First-principles data

NiAl in Pm-3m, Ar trapped at a vacancy of Al, Ar adjacent to 8 Ni and 6 Al by r2SCAN -> shortest argon-nickel distance 2.64 Å, shortest argon-aluminum distance 2.93 Å, distance from Ar to the nearest ideal Al lattice site (vacant) 0.00 Å